Simulation summary

crystal; space group; case; method; remark; result
Pd9AlIn2 intermetallic; Immm; +2.4% biaxial strain in the (001) plane; vdW-DF-cx; -; density of states N(E) averaged over approximately EF ± 0.4 eV 0.581 states/eV per atom
ordered Sc0.5Al0.5N; P2/m; -; DFT (PBEsol); -; volume per atom 10 Å^3/atom
ordered Sn0.1Si0.3Ge0.6; Cm; +3.38% shear strain between [010] and [100]; GFN1-xTB (tight binding); -; lowest zone-centre optic mode frequency (negative when imaginary) 38.73 cm⁻¹
strontium cobalt oxide (Sr3CoO6); C2/m; -; DFT-LDA; -; magnetic moment 0.3 Bohr magnetons per atom
CdZn5Se2Te4; P3m1; -; r2SCAN meta-GGA; -; conduction-band effective mass 0.13 m_e
YRhPt intermetallic; Imma; -; MACE-MPA-0 (machine-learned potential); -; formation energy from the elements -0.9 eV/atom
calcium copper boride (CaCu3B); P-6m2; -; DFT (PBEsol); -; "density of states N(E) averaged over approximately EF ± 0.2 eV 0.435 states/eV per atom; GH 33.50 GPa; E_Hill 89.84 GPa; C11 172.8 GPa; C12 82.93 GPa; C13 67.61 GPa"
Ti6Si2C; P-62m; -; DFT-LDA; -; density of states N(E) averaged over approximately EF ± 0.2 eV 0.384 states/eV per atom
Ca2CoZnO2Se2; P3m1; -; HSE06 hybrid DFT; not the ground state; "theoretical density 4.355 g/cm³; avg. NN distance rNN 2.137 Å; length of lattice vector a 3.870 Å; unit cell dimension c 11.60 Å; mean distance d_avg of the 3 nearest atoms from the Ca site 2.321 Å"
Hf2MnVPt4 intermetallic; Cmmm; -; BLYP+SOC; -; "density of states N(E) averaged over approximately EF ± 0.2 eV 0.897 states/eV per atom; largest single-site spin moment (m_max) 3.279 μB; maximum on-site orbital magnetic moment (absolute value) 0.056 μB"
Cs5AgBr4; I4/mmm; -; r2SCAN meta-GGA; -; hole effective mass (harmonic mean over directions) 0.722 m_e
L12 HfPt3; -; -; SG4; -; calculated band gap 0.0 eV
barium copper arsenide (BaCu4As2); Cmmm; -; r²SCAN+SOC; -; density of states N(E) averaged over approximately EF ± 0.2 eV 0.377 states/eV per atom
Ge2As2Te5; P-3m1; -2.25% uniaxial strain along [11-20], other dimensions held; r²SCAN+rVV10; -; lowest zone-centre optic mode frequency (negative when imaginary) -73.58 cm⁻¹
GaAl2P3; P3m1; -3.6% biaxial strain in the (0001) plane; GFN1-xTB (tight binding); -; "strain energy Es 28.66 meV per atom; average in-plane stress (tensile positive) -6.345 GPa"
Ir5RhSi4; C2/m; +2.4% biaxial strain in the (001) plane; r2SCAN meta-GGA; -; volume per atom 15 Å^3/atom